## Co2Ag (space group P-3m1), (10-11) surface, 8.9 Å film
PBEsol results
net magnetization: 1.11 μB per atom

## rhombohedral Sc<sub>2</sub>Rh<sub>4</sub>ZnSn(10-10) surface (space group R-3m, #166), 5.1 Å film
vdW-DF results
DOS near E<sub>F</sub> (about ±0.2 eV): 0.543 states/eV per atom

## TiNbNi<sub>2</sub>Zn<sub>2</sub>, film with its surfaces parallel to the (10-10) planes, about 15 Å thick
HSE06 results
DOS near E<sub>F</sub> (about ±0.2 eV): 0.472 states/eV per atom

## MgZn7SSe7 (space group Cm), Cu substituting for Zn (site 5 of 5), 14.3% Cu
rMS-RPBEl results
calculated largest E<sub>g</sub> near the Fermi energy: 1.593 eV
calculated gap between the highest occupied and lowest unoccupied levels: 0.000 eV